* Au$_{2}$MnO$_{3}$ (Pmmn, no. 59): PBE+U ΔH$_{f}$ -0.77 eV/atom
* ordered Hf$_{0.2}$Zr$_{0.8}$O$_{2}$ (R$\bar{3}$m, no. 166): MACE-MPA-0 (machine-learned potential) ΔH$_{f}$ -3.49 eV/atom
* SnWSe$_{4}$ (P$\bar{3}$m1, no. 164): DFT-PBE (remark: doubtful: it includes the strain energy of another functional's geometry) ΔH$_{f}$ -0.17 eV/atom
* ordered Ba$_{0.5}$Sr$_{0.5}$NbO$_{3}$ (Fm$\bar{3}$m, no. 225): MACE-MPA-0 (machine-learned potential) ΔH$_{f}$ -2.91 eV/atom
* ordered Cd$_{0.875}$Zn$_{0.125}$Se (P3m1, no. 156): DFT-PBEsol ΔH$_{f}$ -0.56 eV/atom
* Li2HfVO4 (P4/mmm): DFT (LDA) (remark: doubtful: it includes the strain energy of another functional's geometry) ΔH$_{f}$ -2.88 eV/atom
* ordered W$_{0.5}$Mo$_{0.5}$O$_{3}$ (P4/mmm, no. 123): WC (remark: doubtful: it includes the strain energy of another functional's geometry) ΔH$_{f}$ -2.03 eV/atom
* Cd$_{6}$SSe$_{5}$ (Cm, no. 8): DFT-PBEsol (remark: doubtful: it includes the strain energy of another functional's geometry) ΔH$_{f}$ -0.57 eV/atom
* CdCo$_{3}$O$_{4}$ (Cm, no. 8): DFT-PBEsol (remark: not the ground state) ΔH$_{f}$ -0.70 eV/atom
* CoNi$_{2}$Ru (P3m1, no. 156): DFT-r2SCAN (remark: doubtful: it includes the strain energy of another functional's geometry) ΔH$_{f}$ 0.14 eV/atom
* Mn$_{3}$CoSi$_{4}$ (R3, no. 146): DFT-PBE ΔH$_{f}$ -0.49 eV/atom
* ZrMo$_{3}$N$_{4}$ (P2/m, no. 10): WC ΔH$_{f}$ -1.05 eV/atom
* Mg$_{2}$CdSn$_{5}$O$_{8}$ (Pm, no. 6): DFT-r2SCAN (remark: doubtful: it includes the strain energy of another functional's geometry) ΔH$_{f}$ -1.64 eV/atom
* TiSn$_{2}$S$_{3}$Se$_{3}$, 2D sheet: PET-MAD-S 1.6+D3(BJ) (machine-learned potential) ΔH$_{f}$ -0.72 eV/atom
* CaCd$_{2}$Sb$_{2}$ (P$\bar{3}$m1, no. 164): DFT-PBEsol ΔH$_{f}$ -0.45 eV/atom
* ordered Cd$_{0.5}$Zn$_{0.5}$S (P$\bar{4}$m2, no. 115): PET-OMAD-S (machine-learned potential) ΔH$_{f}$ -0.72 eV/atom
* SnSeTe (R3m, no. 160): DFT (LDA) ΔH$_{f}$ -0.10 eV/atom
* F$_8$LiMn$_2$Y (I422): PBE+U ΔH$_{f}$ -3.46 eV/atom
* Na$_{3}$H$_{6}$AsO$_{7}$ (R3, no. 146): DFT-r2SCAN (remark: doubtful: it includes the strain energy of another functional's geometry) ΔH$_{f}$ -1.47 eV/atom
* In$_{2}$NP (P3m1, no. 156): PET-OMAD-S (machine-learned potential) ΔH$_{f}$ 0.04 eV/atom
* BaSrRuO$_{4}$ (I4mm, no. 107): DFT-PBEsol ΔH$_{f}$ -2.14 eV/atom
* Mg$_{2}$GeSe$_{6}$S, 2D sheet: revPBE (remark: doubtful: it includes the strain energy of another functional's geometry) ΔH$_{f}$ -0.45 eV/atom
* fluorite cadmium difluoride: RPBE ΔH$_{f}$ -2.07 eV/atom; vs experimental value: formation enthalpy = -700.4 kJ/mol (298 K, fluorine bomb calorimetry)
* Mg$_{2}$CuZnO$_{4}$ (P4/mmm, no. 123): r²SCAN+rVV10 (remark: doubtful: it includes the strain energy of another functional's geometry) ΔH$_{f}$ -2.13 eV/atom
* LuSi$_{2}$NbO$_{8}$ (I$\bar{4}$m2, no. 119): DFT-r2SCAN (remark: doubtful: it includes the strain energy of another functional's geometry) ΔH$_{f}$ -3.16 eV/atom
* GeSb2Se2Te2 (R3m): DFT (LDA) (remark: doubtful: it includes the strain energy of another functional's geometry) ΔH$_{f}$ -0.12 eV/atom
* Ge$_{3}$S$_{2}$Se (P$\bar{3}$m1, no. 164): DFT-r2SCAN ΔH$_{f}$ -0.14 eV/atom
* CrHfCN (Cm, no. 8): DFT-PBEsol ΔH$_{f}$ -0.86 eV/atom
* GeSSe (P2$_{1}$/m, no. 11): optB88-vdW ΔH$_{f}$ -0.22 eV/atom
* KLaTi$_{2}$O$_{6}$ (Amm2, no. 38): DFT-PBE ΔH$_{f}$ -3.03 eV/atom
* tungsten digermanide (WGe$_{2}$) (I4/mmm, no. 139): DFT-PBE ΔH$_{f}$ 0.08 eV/atom
* TaNbRh6 (P4/mmm): DFT-PBEsol ΔH$_{f}$ -0.58 eV/atom